Simulation summary

When O trapped at a vacancy of Mo in Mo2C (dimolybdenum carbide) (space group No. 60) is calculated with RPBE on rescaled r2SCAN geometries (remark: not checked against measurements; the lowest interstitial has a host atom off its site, which may take a high barrier to reach; in the undisturbed crystal it would dissolve less, bind to vacancies more strongly and perhaps move faster; a lower form may have been missed), the log10 of the vacancies per host atom needed to trap half of the O (100 °C) is -15.8, the log10 of the vacancies per host atom needed to trap half of the O (400 °C) is -8.9 and the log10 of the vacancies per host atom needed to trap half of the O (800 °C) is -5.7.

We ran r2SCAN+rVV10 on rescaled r2SCAN geometries on O trapped at a vacancy of Si in NbSi2 (space group P6222) (remark: not checked against measurements) and found that its log10 of the vacancies per host atom needed to trap half of the O (100 °C) is -23.4, its log10 of the vacancies per host atom needed to trap half of the O (400 °C) is -13.2 and its log10 of the vacancies per host atom needed to trap half of the O (800 °C) is -8.5.